DFT results

Q: What does B3LYP-D4/C-PCM with no outer waters give for [In(H$_{2}$PO$_{4}$)$_{3}$(H$_{2}$O)$_{3}$] dissolved in water (octahedral, singlet, ligand bound by 3 phosphoryl O, protonated at phosphoryl O ×6; ligand, in any protonation state: phosphate)?
A: The highest harmonic vibrational frequency is 3779 cm⁻¹.

Q: What does B3LYP-D4/C-PCM with no outer waters give for aqueous [Cu(C6H6NO6)(H2O)2]⁻ (octahedral, doublet, ligand bound by 1 amine N and 3 carboxyl O; ligand, in any protonation state: nitrilotriacetate)?
A: The highest harmonic vibrational frequency is 3852 cm⁻¹.

Task: estimate the B3LYP-D4/C-PCM with no outer waters result for aqueous [Ge(C2H2O3)(OH)4]²⁻ (octahedral, singlet, ligand bound by 1 alcohol O and 1 carboxyl O; ligand, in any protonation state: glycolate).
Answer: highest harmonic vibrational frequency 3811 cm⁻¹

Task: estimate the B3LYP-D4/C-PCM with no outer waters result for aqueous [WO(C6H4O2)(OH)(H2O)2] (distorted octahedral, doublet, ligand bound by 2 phenolic O; ligand, in any protonation state: catecholate).
Answer: highest harmonic vibrational frequency 3826 cm⁻¹

Q: What does B3LYP-D4/C-PCM with no outer waters give for La(C$_{6}$H$_{6}$O$_{7}$)(H$_{2}$O)$_{7}$⁺ (aq) (capped square antiprismatic, singlet, ligand bound by 2 carboxyl O, protonated at alcohol O and carboxyl O; ligand, in any protonation state: citrate)?
A: The highest harmonic vibrational frequency is 3841 cm⁻¹.

Task: estimate the B3LYP-D4/C-PCM with no outer waters result for aqueous [WO2F2(OH)2]³⁻ (octahedral, doublet).
Answer: highest harmonic vibrational frequency 3786 cm⁻¹

Q: What does B3LYP-D4/C-PCM with no outer waters give for [Zr(H$_{2}$PO$_{4}$)$_{2}$(H$_{2}$O)$_{6}$]²⁺ in aqueous solution (square antiprismatic, singlet, ligand bound by 2 phosphoryl O, protonated at phosphoryl O ×4; ligand, in any protonation state: phosphate)?
A: The highest harmonic vibrational frequency is 3823 cm⁻¹.

Q: What does B3LYP-D4/C-PCM with no outer waters give for [WOF$_{3}$(OH)$_{2}$]²⁻ dissolved in water (octahedral structure, 2S + 1 = 2)?
A: The highest harmonic vibrational frequency is 3770 cm⁻¹.

Task: estimate the B3LYP-D4/C-PCM with no outer waters result for [WO$_{2}$(C$_{3}$H$_{2}$O$_{4}$)$_{2}$]²⁻ dissolved in water (distorted octahedral, singlet, ligand bound by 4 carboxyl O; ligand, in any protonation state: malonate).
Answer: highest harmonic vibrational frequency 3164 cm⁻¹

Task: estimate the B3LYP-D4/C-PCM with no outer waters result for [Zr(C$_{6}$H$_{8}$N$_{3}$O$_{2}$)(OH)$_{3}$] dissolved in water (distorted octahedral, singlet, ligand bound by 1 amine N, 1 carboxyl O and 1 ring N, protonated at ring N; ligand, in any protonation state: L-histidinate).
Answer: highest harmonic vibrational frequency 3853 cm⁻¹

Task: estimate the B3LYP-D4/C-PCM with no outer waters result for aqueous [TaO(C6H4O2)(OH)3]²⁻ (octahedral, singlet, ligand bound by 2 phenolic O; ligand, in any protonation state: catecholate).
Answer: highest harmonic vibrational frequency 3824 cm⁻¹

Task: estimate the B3LYP-D4/C-PCM with no outer waters result for [Rh(NH$_{3}$)$_{3}$(H$_{2}$O)$_{3}$]³⁺(aq) (oct., spin mult. 1).
Answer: highest harmonic vibrational frequency 3787 cm⁻¹

Q: What does B3LYP-D4/C-PCM with no outer waters give for the aqueous [Ag(C$_{5}$H$_{7}$O$_{2}$)(OH)]⁻ ion (linear, singlet, ligand bound by 1 C; ligand, in any protonation state: acetylacetonate)?
A: The highest harmonic vibrational frequency is 3800 cm⁻¹.

Task: estimate the B3LYP-D4/C-PCM with no outer waters result for [MoO(C$_{6}$H$_{4}$O$_{2}$)(C$_{6}$H$_{5}$O$_{2}$)$_{2}$] dissolved in water (distorted octahedral, singlet, ligand bound by 4 phenolic O and 1 phenolic OH, protonated at coordinated phenolic O and phenolic O; ligand, in any protonation state: catecholate).
Answer: highest harmonic vibrational frequency 3756 cm⁻¹

Q: What does B3LYP-D4/C-PCM with no outer waters give for [Fe(CH$_{2}$N$_{5}$)(OH)(H$_{2}$O)$_{4}$] dissolved in water (octahedral, quintet, ligand bound by 1 ring N; ligand, in any protonation state: 5-aminotetrazolate)?
A: The highest harmonic vibrational frequency is 3836 cm⁻¹.

Q: What does B3LYP-D4/C-PCM with no outer waters give for [Hf(C$_{2}$H$_{3}$O$_{2}$)$_{2}$(H$_{2}$O)$_{4}$]²⁺ in aqueous solution (dodecahedral, singlet, ligand bound by 4 carboxyl O; ligand, in any protonation state: acetate)?
A: The highest harmonic vibrational frequency is 3809 cm⁻¹.

Q: What does B3LYP-D4/C-PCM with no outer waters give for the aqueous [TiCl$_{3}$(OH)(H$_{2}$O)$_{2}$]⁻ ion (octahedral structure, 2S + 1 = 2)?
A: The highest harmonic vibrational frequency is 3822 cm⁻¹.

Task: estimate the B3LYP-D4/C-PCM with no outer waters result for [Sn(NO$_{3}$)$_{2}$(H$_{2}$O)$_{2}$] dissolved in water (roughly pentagonal pyramidal, singlet, ligand bound by 4 O; ligand, in any protonation state: nitrate).
Answer: highest harmonic vibrational frequency 3824 cm⁻¹

Q: What does B3LYP-D4/C-PCM with no outer waters give for [MoO$_{3}$(C$_{7}$H$_{4}$O$_{3}$)(H$_{2}$O)]²⁻ dissolved in water (distorted octahedral, singlet, ligand bound by 1 carboxyl O and 1 phenolic O; ligand, in any protonation state: salicylate)?
A: The highest harmonic vibrational frequency is 3839 cm⁻¹.

Task: estimate the B3LYP-D4/C-PCM with no outer waters result for aqueous [Ce(C5HF6O2)(H2O)6]²⁺ (square antiprismatic, doublet, ligand bound by 2 carbonyl O; ligand, in any protonation state: hexafluoroacetylacetonate).
Answer: highest harmonic vibrational frequency 3837 cm⁻¹

Q: What does B3LYP-D4/C-PCM with no outer waters give for aqueous [Bi(C2H7NO)(OH)(H2O)3]²⁺ (pentagonal pyramidal, singlet, ligand bound by 1 alcohol OH and 1 amine N, protonated at coordinated alcohol O; ligand, in any protonation state: ethanolamine)?
A: The highest harmonic vibrational frequency is 3826 cm⁻¹.

Task: estimate the B3LYP-D4/C-PCM with no outer waters result for [Pd(C$_{2}$H$_{8}$N$_{2}$)$_{2}$]²⁺ in aqueous solution (square planar, singlet, ligand bound by 4 amine N; ligand, in any protonation state: ethylenediamine).
Answer: highest harmonic vibrational frequency 3528 cm⁻¹

Task: estimate the B3LYP-D4/C-PCM with no outer waters result for [Sn(C$_{6}$H$_{6}$O$_{7}$)(H$_{2}$O)] dissolved in water (distorted seesaw, singlet, ligand bound by 1 alcohol OH and 2 carboxyl O, protonated at carboxyl O and coordinated alcohol O; ligand, in any protonation state: citrate).
Answer: highest harmonic vibrational frequency 3816 cm⁻¹

Task: estimate the B3LYP-D4/C-PCM with no outer waters result for [MoO(C$_{2}$H$_{4}$NO$_{2}$)(OH)$_{2}$(H$_{2}$O)] dissolved in water (distorted octahedral, doublet, ligand bound by 1 amine N and 1 carboxyl O; ligand, in any protonation state: glycinate).
Answer: highest harmonic vibrational frequency 3801 cm⁻¹

Task: estimate the B3LYP-D4/C-PCM with no outer waters result for aqueous [Fe(C6H4O2)2]²⁻ (square planar, quintet, ligand bound by 4 phenolic O; ligand, in any protonation state: catecholate).
Answer: highest harmonic vibrational frequency 3182 cm⁻¹

Task: estimate the B3LYP-D4/C-PCM with no outer waters result for Cr(H$_{3}$SiO$_{4}$)(OH)(H$_{2}$O)$_{4}$⁺ (aq) (octahedral, quartet, ligand bound by 1 O, protonated at O ×3; ligand, in any protonation state: silicate).
Answer: highest harmonic vibrational frequency 3814 cm⁻¹

Task: estimate the B3LYP-D4/C-PCM with no outer waters result for [Cu(C$_{9}$H$_{6}$NO)(H$_{2}$O)] dissolved in water (distorted T-shaped, singlet, ligand bound by 1 phenolic O and 1 ring N; ligand, in any protonation state: 8-hydroxyquinolinate).
Answer: highest harmonic vibrational frequency 3819 cm⁻¹

Q: What does B3LYP-D4/C-PCM with no outer waters give for aqueous [RuO2(C3H3O4)(OH)(H2O)] (trigonal bipyramidal, triplet, ligand bound by 1 carboxyl O, protonated at carboxyl O; ligand, in any protonation state: malonate)?
A: The highest harmonic vibrational frequency is 3773 cm⁻¹.